DFT results

GGA-PBEsol run on silicon vacancy on the silicon-terminated (112) face of WSi2 (C11b), outermost atoms shifted to the lowest-energy configuration found without enlarging the as-cut cell (remark: not checked against measurements; may depend on the cell's size; this form of the face wouldn't be stable in equilibrium; may not be converged with the cell's size) finished: 300 °C effective formation energy referred to the bulk crystal at stoichiometry = 0.90 eV